PBE0-D3(BJ)//ωB97X-D3(BJ) predicts that the reaction Ga(OH2)(g) + e⁻ → Ga⁻(g) + H2O(g) (remark: not checked against measurements; an atom's spin-orbit lowering may be too small) has a thermochemical threshold energy at 0 K of -0.12 eV.

transition-state theory on r2SCAN+rVV10 gives the reaction F* + RuO4 → RuO4F* (bound by one of its O in the place of that F) on F-terminated amorphous Al2O3 (7.2 F nm⁻²) (1.11 nm² surface unit cell, gas-phase pressure of 10 Pa) (remark: this method missed its lab check on sticking probabilities; one patch of a glass that a learned potential made; the product can fall back, so it assumes a further step that takes 1 s; the slab has a lower form) a log10 of the net rate per site in s⁻¹, ignoring competing reactions (150 °C) of -11.0, a log10 of the net rate per site in s⁻¹, ignoring competing reactions (250 °C) of -11.4, a log10 of the net rate per site in s⁻¹, ignoring competing reactions (350 °C) of -11.6 and a log10 of the net rate per site in s⁻¹, ignoring competing reactions (450 °C) of -11.8.

r2SCAN with an RPA correction predicts that the intrinsic SF on (111) in cubic GaP [F-43m, no. 216] has a fault energy of 43.8 mJ/m².

r2SCAN+rVV10//rev-vdW-DF2 predicts that the decomposition of adsorbed CH3CHCH to adsorbed CH2CHCH and adsorbed H on the silicon-terminated (10-11) face of hexagonal MoSi2 (remark: not checked against measurements) has a reaction energy (each species adsorbed separately) of -0.12 eV.

HSE06 ΔSCF on r2SCAN+rVV10 geometries gives a surface Hf atom (bonded to 6 O, and to O of the adsorbate; 1.6 Å below the adsorbate-free surface's top heavy atom; one of 2 alike) beside intact adsorbed SiPh(OMe)3 on hydroxylated (-111) surface of monoclinic HfO2 with 2.3 terminal and 2.3 bridging OH groups per nm² (surface concentration Γ = 0.76 nm⁻²) (remark: its lab check passed, but had no case like this; less sure for a transition metal in a compound) a core-level Hf 4f7/2 binding-energy shift (relative to the substrate's own line) of 0.17 eV.

DFT-r2SCAN gives wurtzite-type ZnO (biaxially strained (+1%) (0001) film, monodomain state) (remark: not checked against measurements) a piezoelectric constant e33 of 1.40 C/m², a piezoelectric constant e31 of -0.56 C/m², a piezoelectric constant e15 of -0.46 C/m² and a piezoelectric constant e31,f of a clamped film of -1.32 C/m².

r2SCAN+rVV10//rev-vdW-DF2 gives CH3C(CH2)C(CH3)CH3 adsorbed on Ru(10-11) (remark: the same calculation in rev-vdW-DF2 missed its lab check) a formation energy (against CH4(g) and H2(g)) of 3.33 eV.

optB88-vdW//r2SCAN+rVV10 gives the reaction HfCp(NMe2)3 → C11H22HfN3* + H* (by C-H scission; HfCp(NMe2)3 = (cyclopentadienyl)tris(dimethylamido)hafnium) at a full inhibitor layer of 3-hexyne (bound by hexyne → C6H9* + ½ H2; 2.7 per nm²), less one molecule per cell, on bare Cu(111) (1.48 nm² cell) (remark: not checked against measurements; an unconfirmed saddle; the inhibitors move aside, over an unknown barrier) a transition-state energy (relative to the separated reactants) of 0.01 eV, an activation barrier (from the adsorbed state) of 1.19 eV and a shift of the transition-state energy by the inhibitor (inhibited less uninhibited surface, each at its best site) of 0.55 eV.

r2SCAN ΔSCF on r2SCAN+rVV10 geometries gives a C atom (bonded to H, O and 2 C) of intact adsorbed AlMe2(OiPr) on Mo(110)-(2×1) with 0.5 ML of O in threefold hollow sites (surface concentration Γ = 0.89 nm⁻²) (remark: its lab check passed, but had no case like this; at best metastable, as a reacted form is lower) a core-level C 1s binding energy (from the Fermi level, calibrated to one measured line) of 286.12 eV.

PBEsol ΔSCF on r2SCAN geometries gives carbon replacing oxygen next to nitrogen replacing oxygen in cubic In2O3 (charge +3, atom: In with 3 O at 2.16 to 2.34 Å and 1 N at 2.24 Å, 1.6 Å from the defect) (remark: such values missed their lab check, which had only other elements) a core-level In 3d binding-energy shift (relative to the same site in the perfect crystal) of 0.85 eV and a core-level In 3d binding-energy shift (relative to the mean over In's sites in the perfect crystal) of 0.86 eV.

scalar-relativistic r2SCAN predicts that the C + S system (two neutral atoms in free space) (lowest state found, E_int/Vnn, with Vnn the nuclear repulsion energy) (remark: not checked against measurements) has a screening function (0.8 Å apart) of 0.0374, a screening function (0.9 Å apart) of 0.0229, a screening function (1 Å apart) of 0.0119, a screening function (1.1 Å apart) of 0.00408, a screening function (1.2 Å apart) of -0.00123 and a screening function (1.3 Å apart) of -0.00468.

B2GP-PLYP-D3(BJ)//ωB97X-D3(BJ) gives dissociative ionization of gaseous CH2FCF3 into CF3CH2 + F⁺ + 2 e⁻ by electron impact (parent molecule: 1,1,1,2-tetrafluoroethane) (remark: this method's mean absolute error is over its lab check's limit) a thermochemical threshold energy at 0 K of 21.97 eV.

DFT-PBEsol gives interstitial aluminum (Al(i)) diffusion in beta-Ga2O3 (path: the lowest for long-range travel along one line, charge +3) (remark: a rival form or path lies close; not checked against measurements) a migration volume (positive if pressure raises the barrier) of -0.6 Å³, a slope of the migration barrier with tensile biaxial strain in the (001) plane of -46 meV/% and a slope of the migration barrier with tensile strain under uniaxial stress along [100] of 35 meV/%.

PBEsol on HSE06 geometries gives germanium replacing silicon next to an oxygen interstitial in alpha-quartz O2Si [P3221, no. 154] (charge +1, spin 1/2, about C1 symmetry, nucleus: O with 1 O at 1.31 Å and 1 Ge at 1.93 Å, part of the defect and with the most spin) an isotropic ¹⁷O hyperfine coupling a of -21.5 MHz, an axial ¹⁷O hyperfine coupling b (A∥ = a + 2b) of -79.8 MHz and a net spin on the atom (in its Voronoi cell) of 0.461 electrons.

transition-state theory on rev-vdW-DF2 on r2SCAN+rVV10 geometries gives one Ne atom in amorphous AlN (remark: not checked against measurements; a learned potential made the glass; uncertain by an order of magnitude or more; a real film may be far more permeable) a log10 of the permeability in mol/(m s Pa) (dilute gas, 25 °C, median over 5 cells) of -86.3, a log10 of the permeability in mol/(m s Pa) (dilute gas, 200 °C, median over 5 cells) of -59.7 and a log10 of the permeability in mol/(m s Pa) (dilute gas, 400 °C, median over 5 cells) of -46.2.

rev-vdW-DF2 predicts that CH3C on Al-terminated γ-TiAl(110) has a shortest bond from adsorbate C to surface Ti of 2.08 Å, a shortest bond from adsorbate C to surface Al of 2.11 Å, a C-C bond length within the adsorbate of 1.54 Å and a longest C-H bond length within the adsorbate of 1.11 Å.